Computed values

Mg₂NF (Fd3̄m, No. 227) was studied in mBJ, where its median photon energy of the optical transitions equals 10.31 eV.
Within PBEsol0, InGa₄BAs₆ (Pm, No. 6) is found to have a median photon energy of the optical transitions of 5.401 eV.
Sr₂TeSeV₄O₁₆ (C2/m, No. 12) was studied in SCAN0, where its median photon energy of the optical transitions equals 7.882 eV.
Within r2SCAN, CsSr₂BiO₅ (Immm, No. 71) is found to have a median photon energy of the optical transitions of 8.056 eV.
K₃Na₃Cd₃SnPb₂S₁₂ (C2, No. 5) was studied in TPSSh, where its median photon energy of the optical transitions equals 6.278 eV.
Bi₂OS₂ (P4/nmm, No. 129) was studied in HSE12, where its median photon energy of the optical transitions equals 4.010 eV.
Within PBEsol, SrH2F4 (Fddd) is found to have a median photon energy of the optical transitions of 15.87 eV.
Within TASK, NaSbSeS (P2/m, No. 10) is found to have a median photon energy of the optical transitions of 4.435 eV.
K₄LiAg₃Ti₂S₈ (P1, No. 1) was studied in r2SCAN, where its median photon energy of the optical transitions equals 4.760 eV and its ΔH_mix relative to K₂Ag₂TiS₄ (P1) and K₂Li₂TiS₄ (P1) equals -5.228 meV per atom.
A neutral O interstitial in Sr2BiNbO6 (R3) (30-atom cell) was studied in PBEsol, where its median photon energy of the optical transitions equals 5.997 eV.
Ag₃TeSe₃F (R3m, No. 160) was studied in M06-HF, where its median photon energy of the optical transitions equals 10.99 eV.
Within PBEsol, SnSi (P2₁, No. 4) is found to have a median photon energy of the optical transitions of 1.886 eV and a ΔH_mix from the P43212 end members Si and Sn of 113.2 meV per atom.
Within r2SCAN, HgPH₃ (P2₁/m, No. 11) is found to have a median photon energy of the optical transitions of 4.756 eV.
BaGa₂B₂O₇ (R32, No. 155) was studied in PBEsol, where its median photon energy of the optical transitions equals 10.61 eV.
arsenopyrite-type rhodium diphosphide was studied in LDA, where its median photon energy of the optical transitions equals 3.319 eV.
SnSi₃S₄Te₄ (P1, No. 1) was studied in rev-vdW-DF2, where its median photon energy of the optical transitions equals 4.154 eV, its ΔH_mix relative to SiSTe (P21/c) and SnSTe (P21/c) equals 1.520 meV per atom and its harmonic mean of the directional hole effective masses equals 1.282 m0.
Within HSE06+BSE, TlLaIn₂Cl₆ (R3, No. 146) (remark: doubtful) is found to have a median photon energy of the optical transitions of 5.682 eV.
Within B3LYP, Si₂AsNO (P2₁, No. 4) is found to have a median photon energy of the optical transitions of 7.327 eV.
In₂AlPAs₂ (Pm, No. 6) was studied in rev-vdW-DF2, where its median photon energy of the optical transitions equals 3.744 eV.
Y₃BiMo₄N₁₂ (C2, No. 5) was studied in DSH, where its median photon energy of the optical transitions equals 5.641 eV.
Pb₂Sn₂SeTe₂S (Pm, No. 6) was studied in sX-LDA, where its median photon energy of the optical transitions equals 1.858 eV.
Within r2SCAN0, Ga₄C₃ (C2/m, No. 12) is found to have a median photon energy of the optical transitions of 6.748 eV.
Sc₂CrO₆ (I4̄2m, No. 121) was studied in HSE06, where its median photon energy of the optical transitions equals 7.331 eV.
Within PBEsol, cadmium hafnate (R3̄, No. 148) is found to have a median photon energy of the optical transitions of 7.866 eV.